DFT (PBE) run on WMoSi4, thin film exposing the (100) face, ~8 Å slab cut parallel to {001} of the tetragonal parent structure, with As occupying the outermost Si sites finished: mean distance to the nearest neighbour = 2.628 Å, height between the outermost atoms = 6.847 Å, distance from a replaced site to the nearest atom of the rest of the film = 2.696 Å
DFT (PBEsol) run on orthorhombic TaW3Si8(010) surface (Cmmm), 7.9 Å thick finished: mean distance to the nearest neighbour = 2.536 Å, distance between the film's outermost nuclei = 6.474 Å, shortest distance between two atoms = 2.506 Å
DFT (PBEsol) run on trigonal GaAl2P3(11-20) surface (P3m1), 3.9 Å thick finished: mean distance to the nearest neighbour = 2.289 Å, distance between the film's outermost nuclei = 2.337 Å, shortest distance between two atoms = 2.281 Å
DFT (PBEsol) run on Ag2Cu, thin film exposing the (0001) face, parent-cubic {111} orientation, thickness of about 13 Å, with replacement of the outermost silver by gold finished: mean distance to the nearest neighbour = 2.659 Å, height between the outermost atoms = 10.84 Å, distance from a replaced site to the nearest atom of the rest of the film = 2.661 Å